α-Al2O3 (space group R-3c), Sr on Al's site, charge -1, Sr relaxed off the site, no free-carrier scattering, 1e20 defects/cm³ by r2SCAN + T-matrix and Boltzmann transport (remark: this method missed its lab check on dopants that give free carriers; the defect's scattering is probably a little low) => mean phonon-defect scattering rate from the force-constant change alone (2 THz) 0.65 ns⁻¹, mean phonon-defect scattering rate from the force-constant change alone (3 THz) 3.4 ns⁻¹, mean phonon-defect scattering rate from the force-constant change alone (4 THz) 13 ns⁻¹, mean phonon-defect scattering rate from the force-constant change alone (6 THz) 140 ns⁻¹, mean phonon-defect scattering rate from the force-constant change alone (8 THz) 160 ns⁻¹, mean phonon-defect scattering rate from the force-constant change alone (12 THz) 220 ns⁻¹
IGZO (space group R3m), point defect Er(Ga), ordered structure, neutral charge state, defect concentration 1×10²⁰ cm⁻³ by PBEsol (partly with r2SCAN force constants) + T-matrix and Boltzmann transport (remark: the same calculation in r2SCAN missed its lab check; the real, disordered material conducts heat much less well) => mean phonon-defect scattering rate from the force-constant change alone (0.5 THz) 0.0035 ns⁻¹, mean phonon-defect scattering rate from the force-constant change alone (1 THz) 0.061 ns⁻¹, mean phonon-defect scattering rate from the force-constant change alone (1.5 THz) 0.38 ns⁻¹, mean phonon-defect scattering rate from the force-constant change alone (2 THz) 2.8 ns⁻¹, mean phonon-defect scattering rate from the force-constant change alone (3 THz) 23 ns⁻¹, mean phonon-defect scattering rate from the force-constant change alone (4 THz) 36 ns⁻¹